MgSn3Cd2O6 (space group P4mm), at 3 GPa by PBE+D3(BJ) (remark: doubtful: the gap is so narrow that the bands may be inverted) => directionally averaged hole effective mass (harmonic mean) 0.732 m_0